Calculated properties

formula  symmetry  system  method  remark  result
SrZr4(PO4)6  R-3  electrons  HSE06 + spin-orbit coupling  The electrons are so heavy that they may hop rather than move in bands, which the calculation assumes  S at carrier concentration 1e+18 cm⁻³ and T = 900 K -799 μV/K; S at carrier concentration 1e+19 cm⁻³ and T = 900 K -600 μV/K; S at carrier concentration 1e+20 cm⁻³ and T = 900 K -402 μV/K; S at carrier concentration 1e+21 cm⁻³ and T = 900 K -204 μV/K
potassium chromium sulfide (KCr5S8)  C2/m  evaluated at temperature T = 600 K  r2SCAN meta-GGA  -  median heat-carrier speed in the least thermally conductive direction 2.0 km s⁻¹; median relaxation time of heat-carrying phonons along the lowest-κ direction 6.6 ps